At the RPBE level, S at the Σ3 (112)[1-10] symmetric tilt grain boundary in fcc Ir (one solute atom per 0.72 nm²) (remark: the same calculation in r2SCAN missed its lab check) shows a minimum segregation energy over all sites, relative to a substitutional site in bulk Ir (negative if bound) of -1.05 eV.